Computed values

| Formula | Symmetry | System | Theory | Result |
|---|---|---|---|---|
| Pu2C3-type La2C3 | - | - | r²SCAN | enthalpy of formation -0.3 eV atom⁻¹ |
| tetragonal LaVO4 | I41/amd | temperature: 300 | Boltzmann equation in PET-MAD, on a structure that the potential relaxed and DFT didn't | orientationally averaged κph at T = 300 K from the BTE with MLIP force constants 6.87 W/m·K; κph at 300 K along the most thermally conductive direction, from the BTE using a machine learning potential (MLP) 9.38 W/m·K; smallest eigenvalue of κ_lat (ML potential, phonon BTE, T = 300 K) 5.61 W/m·K; anisotropy factor κ_lat(max)/κ_lat(min) at T = 300 K from the BTE with MLIP force constants 1.67; mean lattice contribution to the thermal conductivity at 300 K with all elements monoisotopic (Boltzmann equation, machine-learnt potential) 6.87 W/m·K; mean frequency-normalised phonon linewidth at 300 K from MLIP-based Boltzmann transport 2.0 % |